First-principles data

La3YO4I4 (I4mm) by PBE+D3(BJ) -> ΔHf -3.0 eV/atom
IrNiSi (P-62m) by LDA -> electronic DOS in a window of about ±0.4 eV centered on the Fermi energy 0.536 states/eV per atom
zinc selenogallate (ZnGa2Se4) (I-4), In replacing Zn, +3% (001) epitaxial strain, dopant fraction 1/5 by PBE -> lattice parameter a 5.799 Å, c-axis lattice parameter 10.89 Å, average nearest-neighbor distance at the 4-coordinate dopant site 2.726 Å, ΔV_atom/V_atom 1.303 %
Nb2WCrN2(110) (P4mm), 4.3 Å thin film by r2SCAN (remark: doubtful) -> vacuum work function 3.9 eV
ordered Ba0.5Sr0.5PtAs (P-3m1), neutral Ba-on-Sr antisite defect, 24-atom host supercell by PBEsol -> average outward displacement of the defect's nearest neighbors 0.045 Å, maximum atomic displacement in the host lattice 0.090 Å
ordered W0.5Mo0.5S2 (R3m), neutral missing W atom, 24-atom cell, μi = μi(pure element) by rev-vdW-DF2 (remark: doubtful: it includes the strain energy of another functional's geometry) -> formation enthalpy 6.2 eV
CuZn (R-3m), (11-20) surface, 6.6 Å film by MACE-MPA-0 (machine-learned potential) -> surface energy 1.1 J/m2
GaAlNAs (R3m), Fe substituting for Ga, 1 in 7 by PBE (remark: doubtful) -> substitution energy -0.9 eV
Ca3CdO4 (Cmmm), P replacing O (next to 5 Ca and 1 Cd), site fraction 1/16 by PBEsol -> total magnetic moment per cell 0.998 Bohr magnetons, maximum site-projected spin moment 0.306 Bohr magnetons
PdNi7Ge4Si4 (Pm) by PBE -> electronic DOS in a window of about ±0.4 eV centered on the Fermi energy 0.315 states/eV per atom
RhCo(010) (Amm2), 5.5 Å thin film by r2SCAN (remark: doubtful) -> vacuum work function 4.7 eV
InAlSe3 (Cc) by PBEsol -> effective mass of electrons 0.16 m_e